Calculated properties

Rb$_3$ErV$_2$O$_8$ (#164) / PBEsol (remark: not the ground state) / lattice constant a 5.951 Å / lattice constant c 7.793 Å / density 4.540 g/cm³ / mean distance to the nearest neighbour 1.986 Å / shortest distance from Er to its first shell of neighbours 2.231 Å / longest distance from Er to its first shell of neighbours 2.231 Å
Ca$_2$PtO$_4$ (#65) / PBEsol / shear modulus (Hill average) 51.49 GPa / Young's modulus (Hill average) 132.7 GPa / Poisson's ratio (Hill average) 0.288 / longitudinal speed of sound in a polycrystal 5.545 km/s / transverse speed of sound in a polycrystal 3.024 km/s
PbSnMgSe$_3$ (#44) / SevenNet-0 (machine-learned potential) / volume 26.3 Å³ per atom
TlGaSTe (#156), biaxially strained by +3% in the (0001) plane / HSE06+D3(BJ) / density of states within about 0.2 eV of the Fermi level 0.036 states/eV per atom